Calculated properties

Q: What does RPBE on r2SCAN+rVV10 geometries give for single Zn atom on freestanding monolayer h-BN with a divacancy (remark: the same calculation in r2SCAN+rVV10 missed its lab check)?
A: The E_bind at the most favourable binding site, free-atom reference, positive when bound is 4.16 eV and the ΔE_min (ref. adatom on pristine sheet) is -4.26 eV.

Q: What does r2SCAN+rVV10 give for pristine monolayer hexagonal BN (h-BN), free-standing, with a single silver atom on it (remark: this method missed its lab check)?
A: The E_bind at the most favourable binding site, free-atom reference, positive when bound is 0.29 eV, the transition-state energy relative to the isolated atom, for passage through the sheet is 8.49 eV, the ΔE at the most stable site vs. bulk Ag is 2.87 eV and the relative energy of the pass-through transition state (zero: Ag atom in its bulk) is 11.66 eV.